Simulation summary

Q: What does rev-vdW-DF2 give for RuCp2 adsorbed on Al-terminated RuAl(100) precovered with 22.3 Ru per nm² (cell cross-section 1.61 nm^2) (remark: this method missed its lab check on clean surfaces; it may split as it lands; the search may have missed a lower arrangement of the layer)?
A: The energy of adsorption (negative = exothermic) is -5.87 eV.

Q: What does ωB97M-V//r2SCAN+rVV10 give for C2H2 adsorbed on Si(100)-(2×1), with one OH and one H on each dimer, and every OH on the same side of the row (coverage 0.85 per nm², intact) (remark: not checked against measurements; at best metastable, as a reacted form is lower in r2SCAN+rVV10)?
A: The adsorption energy, defined as E(adsorbate/surface) − E(surface) − E(free adsorbate) is -0.35 eV.

Task: estimate the optB88-vdW//rev-vdW-DF2 result for O-precovered Ru(0001) (7.9 O per nm²) with adsorbed H$_2$O (cell cross-section 1.02 nm^2) (remark: the same calculation in rev-vdW-DF2 missed its lab check on clean surfaces).
Answer: energy of adsorption (negative = exothermic) -0.77 eV and shift in adsorption energy vs. the clean surface (positive if weaker) -0.16 eV

Task: estimate the r2SCAN+rVV10 result for ZnMe2 adsorbed on hydroxylated β-Ga2O3(010), with 5.8 terminal OH and 5.8 bridging OH per nm² (coverage 0.73 × 10¹⁴ cm⁻², molecular state) (remark: not checked against measurements; at best metastable, as a reacted form is lower in r2SCAN+rVV10).
Answer: adsorption energy, defined as E(adsorbate/surface) − E(surface) − E(free adsorbate) -0.80 eV

Task: estimate the rev-vdW-DF2//r2SCAN+rVV10 result for AlMeCl2 adsorbed on α-quartz SiO2(0001) with 9.7 geminal silanols per nm² (coverage 0.70 × 10¹⁴ cm⁻², molecular state) (remark: the same calculation in r2SCAN+rVV10 missed its lab check; counts from the monomer, though the vapour can be largely dimers).
Answer: adsorption energy, defined as E(adsorbate/surface) − E(surface) − E(free adsorbate) -1.31 eV

Q: What does ωB97M-V//r2SCAN+rVV10 give for CH$_2$F$_2$ adsorbed on hydroxylated monoclinic HfO$_2$($\bar{1}$11) with 2.3 × 10¹⁴ terminal and 2.3 × 10¹⁴ bridging OH per cm² (coverage 0.76 × 10¹⁴ cm⁻², molecular state) (remark: not checked against measurements)?
A: The adsorption energy, defined as E(adsorbate/surface) − E(surface) − E(free adsorbate) is -0.78 eV.

Task: estimate the vdW-DF2 result for atomic H adsorbed on Pt(111), with a quarter layer of O in fcc hollows (2×2) (0.94/nm² coverage) (remark: not checked against measurements).
Answer: adsorption energy, defined as E(adsorbate/surface) − E(surface) − E(free adsorbate) -2.59 eV and E$_{ads}$ (vs. ½ H$_2$) -0.14 eV

Q: What does r2SCAN+rVV10 give for SiH3 adsorbed on hydroxylated α-Al2O3(0001), with 15.3 bridging OH per nm² (coverage 0.73 per nm², intact) (remark: not checked against measurements)?
A: The adsorption energy, defined as E(adsorbate/surface) − E(surface) − E(free adsorbate) is -0.30 eV.